{"formula": "Chevrel-phase Mo6BaS8", "case": "Bi atom occupying a Mo lattice site, 8.33% Bi", "xc": "r²SCAN", "D(E) averaged from about 0.4 eV below to about 0.4 eV above EF [states/eV per atom]": 0.314}
{"formula": "CuBe3", "sg": "C2/m", "case": "neutral Be monovacancy (site 2 of 3), 24-atom cell, Cu-rich", "xc": "LDA", "formation energy E_f [eV]": 0.84}